At the r2SCAN on r2SCAN+rVV10 geometries level, a surface Rh atom (bonded to 9 Rh, and to Cl of the adsorbate; 0.1 Å above the adsorbate-free surface's top heavy atom; one of 2 alike) beside intact adsorbed SiMeCl3 on bare Rh(111) (coverage 1.01 per nm²) (remark: at best metastable, as a reacted form is lower) shows a Rh Bader charge (ground state) of 0.01 e and a q_Bader(Rh) with the core hole (hole charge included) of -0.10 e.